1. K3Cu3P2 (R-3m), P = 4 GPa: DD-PBE0 calculated E_g^dir 2.009 eV
2. Mg5SSe4 (I4/mmm), biaxially strained by -0.75% in the (001) plane: LDA (VWN) calculated E_g^dir 2.015 eV
3. ZnTl2Se4 (I-4), fixed ZnIn2Se4 cell: r2SCANh calculated E_g^dir 1.060 eV
4. M'-lutetium tantalate (P2/c): B3PW91 calculated E_g^dir 6.293 eV